Calculated properties

Sc5RuPd4 (P4/mmm), (110)-oriented surface, 6.9 Å slab by HSE06 hybrid DFT => workfunction 3.8 eV
TiCoNiCu, (110) film, about 8 Å thick, with Al for the outermost Cu by HSE06 hybrid DFT => workfunction 4.6 eV
ScAgGe (P-62m), (10-10) surface, 7.9 Å film by r2SCAN meta-GGA => workfunction 3.7 eV
Ca3Pd2Au7 (C2/m), (100)-oriented surface, 13.5 Å slab by DFT (PBEsol) => workfunction 4.0 eV
BaIr2Sn2 (Fddd), (010) surface, 11.5 Å film by r2SCAN+D3(BJ) => workfunction 3.7 eV
ZrAgAl (P6_3/mmc), (11-20)-oriented surface, 6.8 Å slab by r2SCAN meta-GGA => workfunction 4.4 eV
ordered Ba0.5Sr0.5 (Fd-3m), (111)-oriented surface, 11.0 Å slab by r2SCAN meta-GGA => workfunction 2.5 eV
SrPtIn (Pnma), (010) surface, 6.8 Å film by r2SCAN meta-GGA => workfunction 3.1 eV
Hf2ZrNi (P4/mmm), (110)-oriented surface, 4.5 Å slab by r2SCAN+rVV10 => workfunction 4.1 eV
SrLa5Ag6, film with its surfaces parallel to the (010) planes, parent-cubic {110} orientation, thickness of about 8 Å, with replacement of the outermost silver by gold by HSE06 hybrid DFT => workfunction 2.8 eV
Pt2Ni5 (C2/m), (100)-oriented surface, 4.0 Å slab by DFT (PBEsol) => workfunction 5.1 eV
CaZnGa3 (I4mm), (100)-oriented surface, 8.3 Å slab by OFR2 => workfunction 4.0 eV
HfRhSi (Pnma), (100) surface, 12.9 Å film by HSE06 hybrid DFT => workfunction 2.9 eV
Sc2SbS (R3m), (11-20)-oriented surface, 5.6 Å slab by HSE06 hybrid DFT => workfunction 3.8 eV
PdAgZn2 (Fm-3m), (110)-oriented surface, 4.3 Å slab by TM => workfunction 4.3 eV
La2SnSe, film with its surfaces parallel to the (010) planes, with a thickness of about 12 Å, orientation given in the ordered crystal's own axes by MGGAC => workfunction 2.7 eV
Pd2Te, film with its surfaces parallel to the (001) planes, t ≈ 12 Å, outermost Pd atoms replaced with Ni by HSE06 hybrid DFT => workfunction 4.4 eV
LaAlSi2 (P-3m1), (11-20)-oriented surface, 8.3 Å slab by BEEF-vdW => workfunction 3.7 eV
Au4Ag5 (I4/mmm), (110)-oriented surface, 6.1 Å slab by r2SCAN meta-GGA (remark: doubtful: the k-mesh, or the interpolation on it, may be too coarse) => workfunction 4.6 eV
Ti2ZnAl (P4/mmm), (110)-oriented surface, 5.9 Å slab by MS1 => workfunction 3.8 eV
Pt4Sn (I4/m), (101)-oriented surface, 10.2 Å slab by r2SCAN meta-GGA => workfunction 5.0 eV
TiRh, (001) film, about 8 Å thick by r2SCAN meta-GGA => workfunction 4.4 eV
TaZn8 (I4/mmm), (100)-oriented surface, 16.3 Å slab by r2SCAN+SOC => workfunction 4.3 eV
Ti3S (Cmcm), (010)-oriented surface, 9.2 Å slab by DFT (PBEsol) => workfunction 4.2 eV
TaSn2 (Fddd), (100)-oriented surface, 4.2 Å slab by DFT (PBEsol) => workfunction 4.2 eV
ScHf2Zn9, film with its surfaces parallel to the (100) planes, ca. 8 Å thick, in the ordered crystal's own setting, outermost Zn sites occupied by Hg by HSE06 hybrid DFT => workfunction 4.3 eV
ZrNi2Sn (P6_3/mmc), (10-10)-oriented surface, 7.3 Å slab by r2SCAN meta-GGA => workfunction 3.9 eV
Ba2PtPd (P2_1/m), (100)-oriented surface, 11.4 Å slab by DFT (PBEsol) => workfunction 2.7 eV
HfTi2Al2, film with its surfaces parallel to the (100) planes, ca. 7 Å thick, in the ordered crystal's own setting, outermost Al sites occupied by Mg by HSE06 hybrid DFT (remark: doubtful) => workfunction 3.8 eV
La2Ta2O5Se2 (I4/mmm), (101)-oriented surface, 4.0 Å slab by r2SCAN meta-GGA => workfunction 2.9 eV
Ti2PdN (R-3m), (11-20)-oriented surface, 7.3 Å slab by r2SCAN+D3(BJ) => workfunction 3.5 eV
CaAu3Sn3 (P21/m), (010) surface, 7.0 Å film by DFT-LDA => workfunction 4.3 eV